DFT results

Within ωB97X-D3(BJ), the transition state for the gas-phase ligand-exchange reaction TiHI3 + SiH4 → TiH2I2 + SiH3I (singlet path) is found to have a r_Si–I (forming bond) of 2.67 Å and a Mayer bond index for the forming Si-I bond of 0.66.